Calculated properties

amorphous Si3N4 with 4.3 NH2 and 4.3 NH per nm², reaction Si(OH)(OtBu)3 → C12H27O4Si* + H* (by O-H scission, opening one of the surface's Si-N bonds; Si(OH)(OtBu)3 = tris(tert-butoxy)(hydroxy)silane), 1.16 nm² cell / r2SCAN+rVV10 (remark: this method missed its lab check on barriers; a lower path may exist; crowded by its periodic images; its edge-sharing tetrahedra may be unusually reactive; one patch of a glass that a learned potential made; the slab has a lower form) / activation barrier (from the adsorbed state) 0.91 eV / transition-state energy (relative to the separated reactants) -0.53 eV
Cl-terminated Si(100)-(2×1) (one Cl per dimer atom), etch step (*Si)2(*SiCl)SnCl + Cl2(g) → (*Si)(*SiCl)SnCl2 + *SiCl (Cl2 breaking the Sn-Si back bond; Sn in place of the reacting Si atom), simulation cell of 1.18 nm² / HSE06-D3(BJ)//r2SCAN+rVV10 with a ωB97M-V cluster correction (remark: r2SCAN+rVV10 missed its lab check on barriers; a higher saddle may lie on the way; a lower path may exist) / activation barrier (from the adsorbed state) 1.01 eV / transition-state energy (relative to the separated reactants) 0.84 eV / reverse barrier 2.38 eV / overall barrier (largest rise from any state to a later one) 1.01 eV
α-cristobalite SiO₂ cut along the (101) plane and hydroxylated to 4.9 Q³ Si–OH groups per nm², etch step (*O)3SiH + HF(g) → (*O)2SiHF + *OH (HF breaking the Si-O back bond), simulation cell of 1.63 nm² / RPBE//r2SCAN+rVV10 (remark: r2SCAN+rVV10 missed its lab check on barriers) / activation barrier (from the adsorbed state) 1.49 eV / transition-state energy (relative to the separated reactants) 1.10 eV / reverse barrier 0.57 eV
fluorinated wurtzite ZnO(10-10), with 11.9 F per nm², ligand transfer F* + SiHCl(CH3)2 → Cl* + SiHF(CH3)2, which hands Cl to a top Zn atom (originally bonded to 4 F and 1 O), 1.34 nm² cell / HSE06-D3(BJ)//r2SCAN+rVV10 (remark: r2SCAN+rVV10 missed its lab check on barriers; a lower path may exist; the surface is metastable, as it has a lower form) / activation barrier (from the adsorbed state) 0.55 eV / transition-state energy (relative to the separated reactants) -0.03 eV / reverse barrier (from the adsorbed products) 0.94 eV / overall barrier (largest rise from any state to a later one, desorption included) 0.55 eV
a-Ta₂O₅ (4.7 OH/nm²), reaction HfCp(OMe)3 → HfC8H14O3(H)* (in which the surface's O-H bond parts, with what it took from the surface in brackets; HfCp(OMe)3 = (cyclopentadienyl)trimethoxohafnium), A = 1.27 nm² per cell / ωB97M-V//r2SCAN+rVV10 (remark: r2SCAN+rVV10 missed its lab check on barriers; from a constrained structure, not a true saddle; includes a rearrangement of the surface; one patch of a glass that a learned potential made; the slab has a lower form) / activation barrier (from the adsorbed state) 0.35 eV
clean TiN (100) facet, reaction ZnEt2 → ZnEt* + Et* (ZnEt2 = diethylzinc), A = 1.16 nm² per cell / rev-vdW-DF2//r2SCAN+rVV10 (remark: r2SCAN+rVV10 missed its lab check on barriers) / activation barrier (from the adsorbed state) 1.19 eV / transition-state energy (relative to the separated reactants) 0.28 eV
clean GaAs(001) beta2(2x4), reaction HCl(g) → Cl* + H* (dissociative adsorption) at the two atoms of one dimer (bare As and bare As), outermost-layer dimer, 2.55 nm² slab cell / HSE06-D3(BJ)//r2SCAN+rVV10 (remark: r2SCAN+rVV10 missed its lab check on barriers; the saddle may be that of another motion) / activation barrier (from an intermediate) 2.11 eV / transition-state energy (relative to the separated reactants) 0.62 eV / reverse barrier (from an intermediate) 1.34 eV
hydrogen-passivated (2×1) reconstruction of the silicon (001) surface, outside the reaction site, reaction BH3(g) → BH2* + H* (dissociative adsorption) at the two atoms of one dimer (bare Ge and bare Ge), A = 2.36 nm² per surface cell / RPBE//r2SCAN+rVV10 (remark: r2SCAN+rVV10 missed its lab check on barriers) / activation barrier (from the adsorbed state) 0.09 eV / transition-state energy (relative to the separated reactants) -0.95 eV / reverse barrier 0.25 eV
clean monoclinic HfO₂(1̄11), reaction SiMe3(NMe2) → SiMe3* + NMe2* (dissociative adsorption), A = 1.31 nm² per surface cell / HSE06-D3(BJ)//r2SCAN+rVV10 (remark: r2SCAN+rVV10 missed its lab check on barriers) / activation barrier (from the adsorbed state) 0.38 eV / transition-state energy (relative to the separated reactants) -1.11 eV / reverse barrier 0.53 eV / overall barrier (largest rise from any state to a later one) 0.38 eV
Ge(100)-(2×1), with one H on each dimer atom, reaction Ge-H* + SiH3Cl → Ge-Cl* + SiH4, 1.28 nm² cell / ωB97M-V//r2SCAN+rVV10 (remark: r2SCAN+rVV10 missed its lab check on barriers; a lower path may exist) / activation barrier (from the adsorbed state) 1.70 eV / transition-state energy (relative to the separated reactants) 1.35 eV
clean tungsten (110) surface, reaction MoF6 → MoF5* + F* at a full inhibitor layer of 3-hexyne (bound by hexyne → C6H9* + ½ H2; 3.4 per nm²), A = 1.48 nm² per cell / rev-vdW-DF2//r2SCAN+rVV10 (remark: not checked against measurements; from a constrained structure, not a true saddle; its electronic state is in doubt; the adsorbed precursor is ionized, so this holds only at about one per cell) / activation barrier (from the adsorbed state) 0.71 eV
a-Al₂O₃ (7.2 OH/nm²), reaction [C5H7O2]* + Mo(NtBu)2(NMe2)2 → NMe2* + [C5H7O2]Mo(NtBu)2(NMe2) (Mo(NtBu)2(NMe2)2 = bis(tert-butylimido)bis(dimethylamido)molybdenum) at a full inhibitor layer of acetylacetone (enol) (bound by Hacac + OH* → C5H7O2* + H2O; 3.6 per nm²), A = 1.11 nm² per cell / ωB97M-V//r2SCAN+rVV10 (remark: not checked against measurements; a lower path may exist; crowded by its periodic images; from a constrained structure, not a true saddle; one patch of a glass that a learned potential made; the slab has a lower form) / activation barrier (from the adsorbed state) 5.89 eV
Br-covered Cu(100) (3.9 Br atoms per nm² on the terrace), etch step *CuBr + *Br → CuBr2(g) (the Cu is an adatom, and takes Br from the terrace), surface area of 1.01 nm² per cell / r2SCAN+rVV10 (remark: not checked against measurements) / activation barrier 0.03 eV / reverse barrier (from the adsorbed products) 0.13 eV
Cl-covered Ge(001)-2×1, reaction SiCl2(g) + Cl* → SiCl3* (insertion in a surface bond) at a surface Sn atom next to Ge, 2.56 nm² cell / r2SCAN+rVV10 (remark: not checked against measurements; no saddle was found) / activation barrier (from the start of the path) 0.00 eV
hydroxylated monoclinic-phase ZrO₂ (1̄11), bridging OH site density 4.5 per nm², reaction O-H* + O-Hf(NEtMe)3* → (O)2Hf(NEtMe)2* + HNEtMe (later ligand exchange; following O-H* + Hf(NEtMe)4 → O-Hf(NEtMe)3* + HNEtMe; the grafted Hf is bonded to two O of the surface), A = 1.33 nm² per surface cell / RPBE//r2SCAN+rVV10 (remark: r2SCAN+rVV10 missed its lab check on barriers) / activation barrier 0.69 eV / reverse barrier (from the adsorbed products) 0.48 eV
hydroxylated MgO(111) with 13.1 bridging OH groups nm⁻², reaction O-H* + Hf(NMe2)4 → O-Hf(NMe2)3* + HNMe2 (first ligand exchange), A = 0.91 nm² per surface cell / ωB97M-V//r2SCAN+rVV10 (remark: r2SCAN+rVV10 missed its lab check on barriers; crowded by its periodic images) / activation barrier (from the adsorbed state) 0.44 eV / transition-state energy (relative to the separated reactants) -0.67 eV / reverse barrier (from the adsorbed products) 1.43 eV